compound & system & method & remark & TS energy relative to separated reactants [eV] & ΔE‡ (from the adsorbed state) [eV] & shift of the transition-state energy by the inhibitor, inhibited less uninhibited surface, each at its best site [eV] \\
\hline
amorphous SiO$_2$ with 4.1×10¹⁴ OH/cm² & reaction O-H* + Hf(MeCp)2Me(OMe) → O-Hf(MeCp)2(OMe)* + CH4 (Hf(MeCp)2Me(OMe) = methoxo(methyl)bis(methylcyclopentadienyl)hafnium) at a full inhibitor layer of trimethoxy(propyl)silane (bound by Si(nPr)(OMe)3 + H* → SiC5H13O2* + CH4O; 2.8 per nm²), less one molecule per cell,, 1.45 nm² surface unit cell & r2SCAN+rVV10 & not checked against measurements; an unconfirmed saddle; one patch of a glass that a learned potential made; the slab has a lower form & 0.23 & 1.11 & 0.97 \\